Computed values

the eulytine-type Bi₄Ge₃O₁₂(110)/cubic InP(110) interface was studied in r2SCAN+rVV10, where its work of separation equals 0.800 J/m², its shortest distance across equals 2.06 Å and its interface dipole equals -0.409 eV.
Within r2SCAN+rVV10, the rhombohedral NaYS₂(101̄4)/cubic GaAs(110) interface, fit 4 is found to have a work of separation of 0.530 J/m², a shortest distance across of 2.48 Å and an interface dipole of -0.913 eV.
Within r2SCAN+rVV10, the rhombohedral Ni₃S₂(011̄2)/D0a Cu₃Al(100) interface, fit 4 is found to have a work of separation of 1.99 J/m², a shortest distance across of 2.33 Å and a contact potential of 0.127 eV.
Within r2SCAN+rVV10, Pnma ScAlO3(100) on P2/c ScNbO4(110) is found to have a work of separation of 1.83 J/m², a shortest distance across of 1.99 Å and an interface dipole of -0.299 eV.
Au(001) on TeO2(100) (paratellurite structure) was studied in r2SCAN+rVV10 (remark: this method failed a lab check: a work of adhesion's change between two substrates), where its work of separation equals 0.440 J/m², its work of adhesion (at most twice the metal's surface energy) equals 0.441 J/m² and its contact angle equals 133 degrees.
Within r2SCAN+rVV10, the B1 LuN(100)/hexagonal MoSe₂(0001) interface is found to have a work of separation of 0.578 J/m², a shortest distance across of 3.10 Å and an interface dipole of -0.602 eV.
the hexagonal TaB₂(0001)/orthorhombic AuSn₄(010) interface, fit 2 was studied in r2SCAN+rVV10, where its work of separation equals 3.15 J/m², its shortest distance across equals 2.87 Å and its contact potential equals 0.550 eV.
Within r2SCAN+rVV10, F-43m AlSb(111)A on F-43m InP(111)B, fit 4 is found to have a work of separation of 2.26 J/m², a shortest distance across of 2.37 Å and an interface dipole of -0.564 eV.
the tetragonal ZnGa₂Se₄(001)/orthorhombic AlInN₂(100) [wurtzite (11-20)] interface, fit 2 was studied in r2SCAN+rVV10, where its work of separation equals 1.85 J/m², its shortest distance across equals 1.88 Å and its interface dipole equals 0.397 eV.
Within r2SCAN+rVV10, the cubic KCl(100)/tetragonal Ba₂HfS₄(001) interface is found to have a work of separation of 0.292 J/m², a shortest distance across of 3.03 Å and an interface dipole of -0.364 eV.
the trigonal Sc₂C(0001)/rhombohedral CuInO₂(112̄0) interface, fit 2 was studied in r2SCAN+rVV10 (remark: this method failed a lab check: work of separation), where its work of separation equals 4.13 J/m².
Pa-3 FeS2(100) on I-42m Cu2CdSnS4(001) was studied in r2SCAN+rVV10, where its work of separation equals 0.928 J/m², its shortest distance across equals 2.26 Å and its interface dipole equals 0.250 eV.